Calculated properties

DFT-PBEsol predicts that hexagonal CoSn (P6/mmm) has an elastic shear modulus of 81 GPa and an elastic modulus (E) of 204 GPa. DFT (LDA) gives a (0001) slab of rhombohedral Na6PdSn2 (R-3m) a surface energy γ of 0.3 J/m². DFT-r2SCAN predicts that orthorhombic CaGa2Te4 (Cccm) has a K0 of 28 GPa. DFT-r2SCAN gives orthorhombic SrNiF4 (Cmc21) an elastic shear modulus of 30 GPa and an elastic modulus (E) of 80 GPa.